According to r²SCAN, the (001) NiCo2 surface (No. 141) (thickness t = 10.3 Å) has a near-Fermi-level density of states (DOS, window half-width ≈ 0.2 eV) of 0.870 states/eV per atom and a largest local spin magnetic moment μ_spin of 2.072 Bohr magnetons. According to LAK, silicon-site gold (Au_Si) in pyrite-type SiN2 (1 of 8 replaced) has a M_tot per cell of 1 Bohr magnetons and a largest local spin magnetic moment μ_spin of 0.371 Bohr magnetons. At the r²SCAN level, the (11-20) Co2ZrP2 surface (No. 164) (thickness t = 3.6 Å) shows a near-Fermi-level density of states (DOS, window half-width ≈ 0.2 eV) of 1.089 states/eV per atom. At the GGA-PBEsol level, the (11-20) NiRbBr3 surface (No. 194) (thickness t = 14.5 Å) (remark: not the ground state) shows a largest local spin magnetic moment μ_spin of 1.370 Bohr magnetons. According to r²SCAN, the (11-20) Al5Ni surface (No. 164) (thickness t = 8.4 Å) has a near-Fermi-level density of states (DOS, window half-width ≈ 0.2 eV) of 0.413 states/eV per atom. At the r²SCAN level, the (11-20) HgCdMg2Se4 surface (No. 156) (thickness t = 8.6 Å) shows a CBM depth below vacuum of 4.1 eV. According to r2SCAN+D3(BJ), a sheet of Nb2WS5Se (Cm) (1 layer) has a formation enthalpy of -1.0 eV/atom. At the SG4 level, FeTi3 (No. 63) shows a near-Fermi-level density of states (DOS, window half-width ≈ 0.4 eV) of 1.331 states/eV per atom. According to HSE, the (110) W3Nb5 surface (No. 123) (thickness t = 11.4 Å) has a near-Fermi-level density of states (DOS, window half-width ≈ 0.2 eV) of 0.713 states/eV per atom. At the OFR2 level, the (100) Ga2Ni5Pt2 surface (No. 12) (thickness t = 10.5 Å) shows a vacuum work function of 4.5 eV. According to r²SCAN, NbTaK2O6 (No. 8) has a lattice constant a of 5.674 angstrom, a lattice parameter b of 5.665 angstrom and a lattice parameter c of 7.996 angstrom. At the GGA-PBEsol level, SnIrRuMg (No. 216) shows a softest optical mode frequency at q = 0 (negative if unstable) of 149.8 cm-1. At the GGA-PBEsol level, the (010) Ti5ZrC6 surface (No. 12) (thickness t = 13.9 Å) shows a surface energy per unit area of 3.9 J/m^2. At the mBEEF level, CuNiCa2 (No. 160) shows a near-Fermi-level density of states (DOS, window half-width ≈ 0.2 eV) of 0.659 states/eV per atom. According to r²SCAN, a (100) film of Hf3Si (about 11 Å thick, with Mn for the outermost Hf) has a vacuum work function of 3.9 eV. According to HISS, Sn3Rh2RuMg3 (No. 189) (remark: doubtful) has a near-Fermi-level density of states (DOS, window half-width ≈ 0.2 eV) of 0.303 states/eV per atom. According to HSEsol, the (10-10) Ni3PdSc4 surface (No. 166) (thickness t = 6.5 Å) has a vacuum work function of 3.3 eV. According to r²SCAN, a neutral N vacancy (site 5 of 5) in Ti5NbCN5 (P3m1) (48-atom cell) has an avg. 1NN radial relaxation around the defect (+ outward, − inward) of 0.068 angstrom and a maximum atomic displacement in the host lattice of 0.105 angstrom. According to GGA-PBEsol, the (100) surface of ScRu2P2 (I4/mmm) (7.9 Å film) has a surface energy per unit area of 2.2 J/m^2. According to r2SCAN+D3(BJ), a neutral yttrium vacancy defect (Vac_Y) (site 1 of 2) in Y4SnC2Bi (No. 187) (32-atom cell, chemical potentials of the pure elements) (remark: doubtful) has a formation energy of 5.0 eV. At the HSE level, the (010) La6NO5 surface (No. 12) (thickness t = 5.4 Å) shows a calculated energy band gap of 0.0 eV. At the HSE level, a neutral silicon vacancy defect (Vac_Si) in ZnZr2Si (No. 38) (28-atom cell, chemical potentials of the pure elements) (remark: doubtful: it includes the strain energy of another functional's geometry) shows a formation energy of 3.8 eV. According to GGA-PBEsol, Al3Au4 (No. 139) has a softest optical mode frequency at q = 0 (negative if unstable) of 41.09 cm-1. According to GGA-PBEsol, the (100) CuAg7 surface (No. 65) (thickness t = 15.5 Å) has a surface energy per unit area of 1.2 J/m^2. At the OFR2 level, NbHf3N4 (No. 15) shows a calculated energy band gap of 0.0 eV. At the r2SCAN+D3(BJ) level, SnGeSSe3 (No. 8) shows a V/N of 24 Å3/atom. At the RS-DDH level, a neutral mercury-on-tellurium antisite (Hg_Te) in HgTeSe2 (No. 12) (36-atom supercell) shows a calculated widest DOS gap near the Fermi level E_F of 0.682 eV and a calculated E_LUMO − E_HOMO of 0.682 eV. As measured, bulk CdBr2 (R-3m) has a band gap of 4.5 eV. At the HSE06@PBE level, a sheet of CdCl2-type CdBr2 (1 layer thick) shows a calculated min. direct gap of 4.424 eV. At the r²SCAN level, the (10-10) Ga5IrZr3 surface (No. 189) (thickness t = 11.5 Å) shows a vacuum work function of 3.7 eV. At the GGA-PBEsol level, AuNi2Hf2 (No. 127) shows a near-Fermi-level density of states (DOS, window half-width ≈ 0.2 eV) of 0.548 states/eV per atom. At the HSE level, a neutral arsenic vacancy defect (Vac_As) (site 1 of 5) in Al6GaP2As5 (No. 160) (42-atom supercell) (remark: doubtful) shows a calculated widest DOS gap near the Fermi level E_F of 0.763 eV, a M_tot per cell of 0.500 Bohr magnetons and a largest local spin magnetic moment μ_spin of 0.071 Bohr magnetons. At the TASK level, a (11-20) film of InCdPSe (slab thickness of about 8 Å, indexed in the ordered cell, P atoms nearest the surface replaced with As) shows a CBM depth below vacuum of 3.2 eV.